formula  space group  system  functional  density of states N(E) averaged over approximately EF ± 0.2 eV [states/eV per atom]
ZrNi2Si2  I4/mmm, no. 139  (100) face, 7.5 Å film  vdW-DF-cx  0.872